formula, case, method, remark, result
low-density a-InGaZnO4 (ρ = 5.24 g/cm³), "O atom (bonded to 1 In, 1 Ga and 1 Zn; 2.87 Å from the defect) at interstitial H (charge -1; as H on metal; nearest metals Ga at 1.6 Å, Ga at 1.8 Å, Ga at 2.6 Å, Zn at 2.7 Å and Zn at 3.4 Å)", LAK on r2SCAN geometries, such values missed their lab check; a learned potential made the glass; usually not the lowest form at this charge, nuclear quadrupole coupling constant C_Q of ¹⁷O 3.70 MHz
amorphous In-Ga-Zn oxide (In:Ga:Zn = 4:1:1), "O atom (of a hydroxyl; neighbours In at 2.12 Å (which has 6 O), In at 2.12 Å (5 O), In at 2.38 Å (6 O); H at 0.978 Å; 0.98 Å from the defect) at interstitial H (charge +1; as a hydroxyl; nearest metals In at 2.3 Å, In at 2.6 Å, Zn at 2.6 Å, In at 2.6 Å and In at 2.8 Å)", r2SCAN, such values missed their lab check; a learned potential made the glass, nuclear quadrupole coupling constant C_Q of ¹⁷O -4.89 MHz; quadrupolar asymmetry parameter η_Q 0.45
amorphous In-Ga-Zn oxide (In:Ga:Zn = 2:2:1), "O atom (bonded to 1 In, 1 Ga and 2 Zn; 3.65 Å from the defect) at interstitial H (charge +1; as a hydroxyl; nearest metals Zn at 2.5 Å, Zn at 2.7 Å, Ga at 2.8 Å, In at 2.8 Å and In at 2.9 Å)", LAK on r2SCAN geometries, such values missed their lab check; a learned potential made the glass, nuclear quadrupole coupling constant C_Q of ¹⁷O 1.88 MHz
amorphous InGaZnO_x (In/Ga/Zn molar ratio 5/1/3), "O atom (bonded to 1 In, 1 Ga and 1 Zn; 4.00 Å from the defect) at interstitial H (charge +1; as a hydroxyl; nearest metals In at 2.6 Å, Zn at 2.6 Å, In at 2.6 Å, In at 2.6 Å and In at 2.7 Å)", HSE06 on r2SCAN geometries, such values missed their lab check; a learned potential made the glass, nuclear quadrupole coupling constant C_Q of ¹⁷O 5.73 MHz
amorphous InGaZnO_x (In/Ga/Zn molar ratio 3/1/1), "O atom (bonded to 3 In and 1 Ga; 3.41 Å from the defect) at an O vacancy holding two H (charge +2; as one H on metal and a hydroxyl; the missing O was bonded to 2 In and 2 Zn; nearest metals In at 2.0 Å, Zn at 2.2 Å, In at 2.4 Å, Zn at 2.7 Å and Zn at 3.1 Å)", HSE06 on r2SCAN geometries, such values missed their lab check; a learned potential made the glass, nuclear quadrupole coupling constant C_Q of ¹⁷O -1.76 MHz